First-principles data

[r2SCAN + Boltzmann transport] rough Ir(111) (fcc, 0.5 ML self-adatoms, random lattice sites), 2-sample average, 102 Å² lateral cell (remark: this method missed its lab check): diffuseness 1 - p of electron scattering (share of drift momentum lost, 0 if specular) = 0.857, added resistivity times thickness per surface of a thick film = 5.02 μΩ cm nm
[r2SCAN + Boltzmann transport] tungsten (100) surface (bcc) with one chemisorbed or physisorbed chlorine atom per cell, lateral cell area of 161 Å² (remark: this method missed its lab check; the bare face reconstructs in this cell): diffuseness 1 - p of electron scattering (share of drift momentum lost, 0 if specular) = 0.528, added resistivity times thickness per surface of a thick film = 10.26 μΩ cm nm, diffuse-scattering cross-section per defect = 16.2 Å², rise in resistivity times thickness over the clean surface's, scaled to one defect per nm² = 3.16 μΩ cm nm
[LAK + Boltzmann transport] fcc Cu(111) with one adsorbed Cu atom per cell, 89 Å² surface cell (remark: the same calculation in r2SCAN missed its lab check): diffuseness 1 - p of electron scattering (share of drift momentum lost, 0 if specular) = 0.337, added resistivity times thickness per surface of a thick film = 3.96 μΩ cm nm, diffuse-scattering cross-section per defect = 11.9 Å², rise in resistivity times thickness over the clean surface's, scaled to one defect per nm² = 1.40 μΩ cm nm
[r2SCAN + Boltzmann transport] molybdenum (211) surface (bcc) with one chemisorbed or physisorbed carbon atom per cell, lateral cell area of 146 Å² (remark: this method missed its lab check): diffuseness 1 - p of electron scattering (share of drift momentum lost, 0 if specular) = 0.599, added resistivity times thickness per surface of a thick film (averaged over current directions) = 6.87 μΩ cm nm, added resistivity times thickness per surface of a thick film (current along [1-1-1]) = 5.91 μΩ cm nm, added resistivity times thickness per surface of a thick film (current along [01-1]) = 7.84 μΩ cm nm, diffuse-scattering cross-section per defect = 31.4 Å², rise in resistivity times thickness over the clean surface's, scaled to one defect per nm² = 3.61 μΩ cm nm
[r2SCAN + Boltzmann transport] C/Rh(100) (fcc Rh) at 7.8 C atoms/nm² after random deposition and annealing, 2-sample average, 116 Å² lateral cell (remark: this method missed its lab check): diffuseness 1 - p of electron scattering (share of drift momentum lost, 0 if specular) = 0.664, added resistivity times thickness per surface of a thick film = 4.42 μΩ cm nm
[PBEsol + Boltzmann transport] CsCl-type RuAl(110) carrying a lone Ti adsorbate in every surface cell, lateral cell area of 101 Å² (remark: the same calculation in r2SCAN missed its lab check on pure metals): diffuseness 1 - p of electron scattering (share of drift momentum lost, 0 if specular) = 0.622, added resistivity times thickness per surface of a thick film (averaged over current directions) = 6.76 μΩ cm nm, added resistivity times thickness per surface of a thick film (current along [001]) = 2.56 μΩ cm nm, added resistivity times thickness per surface of a thick film (current along [1-10]) = 10.97 μΩ cm nm, diffuse-scattering cross-section per defect = 20.3 Å², rise in resistivity times thickness over the clean surface's, scaled to one defect per nm² = 2.21 μΩ cm nm
[r2SCAN + Boltzmann transport] CsCl-type NiAl(110) carrying a lone O adsorbate in every surface cell, lateral cell area of 93 Å² (remark: this method missed its lab check on pure metals): diffuseness 1 - p of electron scattering (share of drift momentum lost, 0 if specular) = 0.504, added resistivity times thickness per surface of a thick film (averaged over current directions) = 6.98 μΩ cm nm, added resistivity times thickness per surface of a thick film (current along [001]) = 5.15 μΩ cm nm, added resistivity times thickness per surface of a thick film (current along [1-10]) = 8.82 μΩ cm nm, diffuse-scattering cross-section per defect = 27.8 Å², rise in resistivity times thickness over the clean surface's, scaled to one defect per nm² = 3.85 μΩ cm nm
[r2SCAN + Boltzmann transport] hcp Ru(11-20) with a flat, clean surface, smallest surface unit cell (remark: this method missed its lab check): diffuseness 1 - p of electron scattering (share of drift momentum lost, 0 if specular) = 0.639, added resistivity times thickness per surface of a thick film (averaged over current directions) = 4.92 μΩ cm nm, added resistivity times thickness per surface of a thick film (current along [0001]) = 2.64 μΩ cm nm, added resistivity times thickness per surface of a thick film (current along [1-100]) = 7.20 μΩ cm nm, diffuseness 1 - p of electron scattering (share of drift momentum lost, 0 if specular) (before relaxation) = 0.638, added resistivity times thickness per surface of a thick film (if it were fully diffuse) = 7.70 μΩ cm nm